Calculated properties

At the LAK on r2SCAN geometries level, a Zn atom (bonded to 4 O; 3.66 Å from the defect) at interstitial H (charge -1; as H on metal; nearest metals In at 1.9 Å, In at 2.3 Å, Ga at 3.2 Å, In at 3.2 Å and In at 3.3 Å) in a-InGaZnO4 at a low density of 5.53 g/cm³ (remark: such values missed their lab check; a learned potential made the glass; usually not the lowest form at this charge) shows a quadrupole coupling C_Q of ⁶⁷Zn of 14.1 MHz.